Calculations on La6Ge2I3Br4 (space group C2/m, #12) with r2SCAN+rVV10 yield a V/N of 35.7 Å^3/atom. With r2SCAN, we obtain for intermetallic PdCuAl4 (space group P4/mmm, #123) a V/N of 16.4 Å^3/atom. Calculations on NaLiBeI4 (sodium lithium beryllium iodide) (space group I-4, #82) with r2SCAN+rVV10 yield a crystal density of 3.50 g cm⁻³ and an atomization energy per atom of 2.82 eV/atom. With HSE06, we obtain for barium oxide (space group P4/nmm, #129) a calculated E_g (direct) of 4.65 eV, a crystal density of 6.06 g cm⁻³ and a decomposition energy (negative if stable) of 123 meV atom⁻¹. In the lab, BaO (Fm-3m) shows a density of 5.992 g/cm³. In the lab, BaO (NaCl type, Fm-3m) shows a smallest direct gap of 3.98 eV (single crystal, 2 K, direct gap at X point). With r2SCAN+rVV10, we obtain for KAuTe2 (potassium gold telluride) (space group P4/mbm, #127) a crystal density of 6.24 g cm⁻³, a decomposition energy (negative if stable) of -15 meV atom⁻¹ and an atomization energy per atom of 3.02 eV/atom. With r2SCAN+rVV10, we obtain for K2HfO3 (potassium hafnium oxide) (space group Cmc2_1, #36) a static dielectric constant of 8.0. With r2SCAN, we obtain for Ni3SnN (nickel tin nitride) (space group Pm-3m, #221) a net magnetic moment μ of 0.00 μB/atom. With r2SCAN+rVV10, we obtain for InGaS2 (space group I4/mcm) a crystal density of 4.54 g cm⁻³ and an atomization energy per atom of 3.42 eV/atom. Calculations on CsNaAc2O4 (cesium sodium actinium oxide) (space group P3m1, #156) with r2SCAN yield a ΔE_f of -2.71 eV/atom. Calculations on intermetallic La4Th (space group I4/m, #87) with isotropic Eliashberg theory in PBEsol yield an isotropic Eliashberg T_c of 10.7 K. Calculations on KNbS2 (space group P63/mmc) (temperature: 300, bands: hse06, carriers: holes, doping: 19) with AMSET (r2SCAN's bands fitted to HSE06's, with spin-orbit coupling) yield a Seebeck coefficient calculated with AMSET at 300 K and a hole concentration of 10¹⁹ cm⁻³ of 247 uV/K. Calculations on LaNi3B2 (lanthanum nickel boride) (space group P6/mmm, #191) with r2SCAN yield a ΔE_f of -0.31 eV/atom. Calculations on thallium zirconium chloride (space group P2_1/c, #14) with r2SCAN+rVV10 yield a static dielectric constant of 15.4. With a calculation of effective masses (r2SCAN on HSE06's structure, without spin-orbit coupling), we obtain for Ac2PtO2 (actinium platinum oxide) (space group I4/mmm, #139) a mean hole effective mass m_h* of 0.95 m₀, a conduction-band density of states effective mass of 0.73 m₀, a minimum directional electron effective mass of 0.41 m₀, a largest principal value of the conduction-band effective mass tensor of 0.90 m₀, an energy separation to the next conduction band at the CBM of 2.68 eV and a density of states effective mass of holes m_dh of 5.23 m₀. Calculations on MgAlGe (magnesium aluminum germanide) (space group P4/nmm, #129) with r2SCAN yield a planar-surface α_s of 33 %, a plasmonic figure of merit −ε′/ε″ at 250 nm of 1.92, a reflectance R at λ = 250 nm of 77 %, a luminous transmittance in daylight (10 nm film) of 29 % and a polarised reflectance contrast ΔR at 250 nm of 2 points. Calculations on BaTl2Sb (barium thallium antimonide) (space group P4/mmm, #123) (wavelength: 633, thickness: 10) with PBEsol, from the optical spectrum yield an ω_p,intra of 4.44 eV. Calculations on ThSnSe (space group P4/nmm) with PBEsol, harmonic yield a lowest zone-centre optic phonon wavenumber calculated with PBEsol (negative when imaginary) of 64 1/cm, a PBEsol maximum zone-center phonon frequency without the nonanalytic term of 169 1/cm, a lowest phonon frequency at cell-doubling q-points (PBEsol, negative if imaginary) of 34 1/cm, a PBEsol minimum phonon frequency ω_min (negative if imaginary, otherwise set to 0) of 0 1/cm, a highest phonon frequency calculated with PBEsol of 171 1/cm and a ⟨ω_ph⟩ from PBEsol of 120 1/cm. With r2SCAN+rVV10, we obtain for potassium bismuth sulfide (space group C2/c, #15) a dn_avg/dP of 88.80 10⁻³ per GPa, a stress-optical constant C_max of 132.34 per TPa, a maximum acousto-optic figure of merit M_2 for longitudinal waves of 490.17 10⁻¹⁵ s³/kg and a maximum Brillouin figure of merit n⁷p²/(ρv) of 7178 10⁻⁹ m² s/kg. With r2SCAN+rVV10, we obtain for Sr2Pb2BrCl7 (space group Pm, #6) a ΔE_f of -2.13 eV/atom. Calculations on Li2Pt2B (space group Pbam) (no spin) with r2SCAN yield a crystal density of 10.19 g cm⁻³, an atomization energy per atom of 4.77 eV/atom and a density of states at the Fermi level of 0.177 per eV per atom. With G0W0 from r2SCAN (with r2SCAN's spin-orbit coupling added), we obtain for LiSr2SbO (space group P4/mmm) a calculated spin-orbit-corrected G0W0 minimum direct gap of 1.00 eV and a calculated G0W0+SOC direct–fundamental gap difference of 0.00 eV. With r2SCAN, we obtain for intermetallic IrBe3 (space group P6_3/mmc, #194) a ΔE_f of -0.45 eV/atom. With r2SCAN, we obtain for intermetallic Li2CuAl (space group F-43m, #216) an energy width ΔE of the transparent range above the lowest plasmon resonance of 0.00 eV, a width of the photon-energy range with indefinite permittivity of 0.00 eV, a CIELAB chroma of 27, a L* of 95, an a* of -8 and a b* of 26. With r2SCAN+D4, we obtain for MoPTe (space group P6_3/mmc, #194) a crystal density of 6.75 g cm⁻³ and a decomposition energy (negative if stable) of 59 meV atom⁻¹.